First-principles data

DFT-PBEsol gives Zr3Ge2 [P4/mbm, #127] a formation enthalpy of -0.91 eV per atom. DFT-PBEsol gives Nb4Pd8TlInGa2 [Fmmm] a formation enthalpy of -0.36 eV per atom. r2SCAN+D4 gives Cu2Ba2O3 [C2/m, #12] a formation enthalpy of -1.84 eV per atom. SCAN+rVV10 gives Al4Ni2TaTi [Pmm2, #25] a formation enthalpy of -0.38 eV per atom. r2SCAN+SOC gives GaZr4Si [I422, #97] a formation enthalpy of -0.69 eV per atom. DFT-HSE06 gives Ru5Fe3Ir [Imm2, #44] (remark: doubtful: it includes the strain energy of another functional's geometry) a formation enthalpy of 0.12 eV per atom. HSE06+D3(BJ) predicts that rhombohedral BiI3 has a formation enthalpy of -0.84 eV per atom. Measurements on it find a formation enthalpy of -150.6 kJ/mol (trigonal, D0_5 type, 298.15 K). PET-OMat-S (machine-learned potential) predicts that Hf4IrAs [P4/mcc] has a formation enthalpy of -0.72 eV per atom. WC gives CuBiBaS3 [Cmcm, #63] (remark: doubtful: it includes the strain energy of another functional's geometry) a formation enthalpy of -0.98 eV per atom. DFT-PBEsol gives AlGaLa2Si4 [Amm2, #38] a formation enthalpy of -0.51 eV per atom. PET-OMat-S (machine-learned potential) predicts that Ga5PtRh4 [P4/mmm, #123] has a formation enthalpy of -0.62 eV per atom. optB88-vdW predicts that In3Tl3Au6Ba2 [Pm, #6] has a formation enthalpy of -0.43 eV per atom. DFT-HSE06 gives AuPt3NiSc [R3m, #160] a formation enthalpy of -0.67 eV per atom. DFT-HSE06 gives Ni3AuIn8 [Ibam] a formation enthalpy of -0.17 eV per atom. PET-OMat-S+D3(BJ) (machine-learned potential) gives Re2SSe2Te [P-1, #2] a formation enthalpy of -0.39 eV per atom. DFT-r2SCAN gives Ga4Au2Sr3 [C2/m, #12] a formation enthalpy of -0.66 eV per atom. DFT-HSE06 gives GeSeO [P3_1, #144] a formation enthalpy of -0.89 eV per atom. DFT-PBEsol predicts that Ag4PdLiPt10 [Cmmm, #65] (remark: doubtful: it relaxed to a cell whose proportions differ from the given one's by over 8%) has a formation enthalpy of -0.08 eV per atom. DFT-r2SCAN predicts that BeSrSbH [P3m1, #156] has a formation enthalpy of -0.73 eV per atom. PBEsol+D3(BJ) predicts that Cd4HgS4Se [Imm2] (remark: doubtful: it includes the strain energy of another functional's geometry) has a formation enthalpy of -0.56 eV per atom. DFT (LDA) predicts that Al6GaInN8 [P3m1, #156] (remark: doubtful: it includes the strain energy of another functional's geometry) has a formation enthalpy of -1.33 eV per atom. SCAN+rVV10 gives a free-standing 2D crystal of Al2Mg2S3Te2 [P-3m1, #164] (1 ML) a formation enthalpy of -1.15 eV per atom. PET-MAD-S 1.6 (machine-learned potential) predicts that Ti6N5 [C2/m, #12] has a formation enthalpy of -1.93 eV per atom. vdW-DF2 predicts that In2TeSe [P63mc] has a formation enthalpy of -0.42 eV per atom. DFT-r2SCAN gives Al2GaInCu4S8 [Amm2, #38] a formation enthalpy of -0.82 eV per atom. PET-OMat-S+D3(BJ) (machine-learned potential) predicts that Al4In4PNAs6 [I-42m, #121] has a formation enthalpy of -0.24 eV per atom. DFT-PBEsol predicts that wurtzite BP has a formation enthalpy of -0.43 eV per atom. In the lab, BP (phase not stated) shows a formation enthalpy of -27.6 kcal/mol (298 K, crystalline, fluorine bomb calorimetry). rVV10 gives RuSeTe [P2_13, #198] (remark: doubtful: it includes the strain energy of another functional's geometry) a formation enthalpy of -0.25 eV per atom. DFT (LDA) gives HgZn2Se3 [Cc] (remark: doubtful: it includes the strain energy of another functional's geometry) a formation enthalpy of -0.44 eV per atom. DFT-r2SCAN predicts that K2LiGaAs2 [Cmce] has a formation enthalpy of -0.73 eV per atom. DFT-HSE06 gives Zn3NiPt [C2/c, #15] (remark: doubtful: it includes the strain energy of another functional's geometry) a formation enthalpy of -0.41 eV per atom. DFT-r2SCAN gives Ru6TiScB [F-43m, #216] a formation enthalpy of -0.29 eV per atom.